First-principles data

thermal ALD of PtSi on Si-terminated PtSi(011) (axes b < a < c) from Pt(CH3)3Cp, then SiH2I2, doses: 10 Pa for 2 s then 100 Pa for 10 s, with 5 s purges by a mean-field microkinetic model on rev-vdW-DF2 (worse than guessing on published processes) (remark: this model missed its lab check; the model has no sink for the precursor's carbon, so any that stays limits growth; some by-products' volatility is assumed; no growth of PtSi, with solid SiC favoured; that may be false, as this functional puts deposition too far uphill) => net number of Pt atoms deposited per unit area per cycle at 100 °C 0.00 atoms/nm², net number of Si atoms deposited per unit area per cycle at 100 °C 0.00 atoms/nm²